{"compound": "NdOs4P12", "space_group": "Im-3, cubic", "system": "(110) facet, terminated by a half layer of P over P", "method": "r2SCAN", "work function Φ [eV]": 5.15}
{"compound": "ScPt2In", "space_group": "Fm-3m", "system": "(111) surface, ending in Pt over Sc", "method": "r2SCAN", "work function Φ [eV]": 4.49}
{"compound": "Mg5Pt4Au", "space_group": "P4/mmm, tetragonal", "system": "(001) facet, terminated by a half layer of Au over Mg", "method": "r2SCAN", "work function Φ [eV]": 4.37}
{"compound": "YCr2Al20", "space_group": "Fd-3m", "system": "(110) surface, ending in half a plane of CrAl over 2 Al", "method": "r2SCAN", "work function Φ [eV]": 4.27}
{"compound": "Nb5Mn4P4", "space_group": "I4/m, tetragonal", "system": "(121) facet, terminated by Mn over P and Mn", "method": "r2SCAN", "work function Φ [eV]": 3.75}
{"compound": "Sr2IrPd3Sn4", "space_group": "P-4m2, tetragonal", "system": "(101) facet, terminated by a half layer of Sr over IrSn", "method": "r2SCAN", "work function Φ [eV]": 2.88}
{"compound": "HoMgSn", "space_group": "I4/mmm, tetragonal", "system": "(101) facet, terminated by Ho over Sn", "method": "r2SCAN", "work function Φ [eV]": 2.94}
{"compound": "Co3CdN", "space_group": "Pm-3m, cubic", "system": "(110) facet, terminated by a half layer of Co over CoCdN", "method": "r2SCAN", "work function Φ [eV]": 4.47}
{"compound": "AgAu3Zn2", "space_group": "Cmmm", "system": "(110) surface, ending in Au over Zn, Au and Zn", "method": "r2SCAN", "work function Φ [eV]": 4.86}
{"compound": "Sc5Sb4Te", "space_group": "I4/m", "system": "(100) surface, ending in half a plane of ScTe over ScSb", "method": "r²SCAN+rVV10", "work function Φ [eV]": 3.77}
{"compound": "L21 Rh2CuSn", "system": "(100) facet, terminated by 2 Rh over CuSn", "method": "r2SCAN", "work function Φ [eV]": 4.24}
{"compound": "Ca5Si3", "space_group": "I4/mcm, tetragonal", "system": "(101) facet, terminated by Ca over Ca and Si", "method": "r2SCAN", "work function Φ [eV]": 2.57}
{"compound": "rock-salt LaSe", "space_group": "Fm-3m, cubic", "system": "(100) facet, terminated by LaSe over LaSe", "method": "r²SCAN+rVV10", "work function Φ [eV]": 2.41}
{"compound": "Ba-I", "system": "(100) facet, terminated by a half layer of Ba over Ba", "method": "r2SCAN", "work function Φ [eV]": 2.33, "experiment": "Ba (Im-3m): work function = 2.49 eV (average of many determinations)"}
{"compound": "CsCl-type CaPd", "space_group": "Pm-3m, cubic", "system": "(111) facet, terminated by Pd over Ca", "method": "r2SCAN", "work function Φ [eV]": 3.70}
{"compound": "EuRu2Ge2", "space_group": "I4/mmm, tetragonal", "system": "(101) facet, terminated by Eu over Ru", "method": "r2SCAN", "work function Φ [eV]": 2.69}
{"compound": "TmRhGe", "space_group": "Pnma", "system": "(101) surface, ending in Tm2Ge over Rh", "method": "r2SCAN", "work function Φ [eV]": 3.16}
{"compound": "Ti5O9", "space_group": "P-1, triclinic", "system": "(010) facet, terminated by O over TiO2", "method": "r2SCAN", "work function Φ [eV]": 4.23}
{"compound": "Gd2CCl", "space_group": "R-3m, rhombohedral", "system": "(0001) facet, terminated by Cl over Gd", "method": "r2SCAN", "work function Φ [eV]": 4.85}
{"compound": "InZr3N2", "space_group": "P63/mmc, hexagonal", "system": "(10-11) facet, terminated by In (out of InZrN) over Zr, ZrN (out of InZrN), Zr, N, InN (out of InZrN) and Zr", "method": "r2SCAN", "work function Φ [eV]": 3.49}
{"compound": "MgTi4N5", "space_group": "Immm, orthorhombic", "system": "(011) facet, terminated by N over Ti, N, Ti, N, Ti, N and Ti", "method": "r2SCAN", "work function Φ [eV]": 3.91}
{"compound": "A15 Ti3Ir", "system": "(111) facet, terminated by 3 Ti over Ir", "method": "r2SCAN", "work function Φ [eV]": 3.44}
{"compound": "Ba2MnPd3Sb4", "space_group": "P-4m2, tetragonal", "system": "(001) facet, terminated by Ba over Sb", "method": "r²SCAN+rVV10", "work function Φ [eV]": 2.07}
{"compound": "CaPtAs", "space_group": "I41md, tetragonal", "system": "(116) facet, terminated by As over Ca", "method": "r2SCAN", "work function Φ [eV]": 4.11}